Calculated properties

Ag1 In1 Ni1 (P3m1); DFT-PBEsol; DOS near E_F (about ±0.2 eV): 0.486 states/eV per atom
Hf1 O4 W1 (Cmmm), -3% uniaxial strain along [001]; DFT-r2SCAN; longest W bond length in the first coordination shell: 2.058 Å; strain averaged over the two transverse directions: 1.102 %